DFT results

compound  system  functional  remark  result
anatase TiO2 with 2 W for Ti and 1 Ti vacancy in 16 formula units  lowest arrangement found, stress-free, space group C2  DFT (LDA)  not checked against measurements  calculated VBM–CBM gap 1.87 eV
amorphous In-Zn oxide (In:Zn = 1:5)  Zn atom (neighbours O at 1.93, 1.98, 2.02 and 2.40 Å; nearest metal Zn at 2.98 Å; 2.41 Å from the defect) at interstitial H (charge +1; as a hydroxyl; nearest metals Zn at 2.3 Å, Zn at 2.4 Å, Zn at 2.5 Å, Zn at 2.6 Å and Zn at 3.1 Å)  LAK on r²SCAN geometries  such values missed their lab check; a learned potential made the glass  ⁶⁷Zn NMR quadrupolar coupling parameter C_Q 32.7 MHz; asymmetry parameter η of the electric field gradient tensor 0.64
SiOₓ (amorphous, x = 1.75, cell formula Si40O70)  reaction Si-O + HBr → Si-Br + H-O of one molecule with one Si-O bond, search over bonds of this kind, lowest result  r²SCAN on r²SCAN+rVV10 geometries  the same calculation in r2SCAN+rVV10 missed its lab check on reaction energies; the glass is a bond-switching model  overall reaction energy from the free gas molecule and guest-free glass to the product (negative if downhill) -0.12 eV
gallium at the coincidence interface joining Cu(111) to bcc Ta(110)  interfacial solute density of one atom per 0.78 nm², 14:10 surface cells in coincidence at 10.2°, tantalum layer strained by 3.1% and -2.7%  DFT-r2SCAN  not checked against measurements; an idealized interface, with no sites tried inside the Ta; the conductor would break within itself first  E(solute on Ta fracture surface) − E(substitutional solute in bulk Cu) -0.06 eV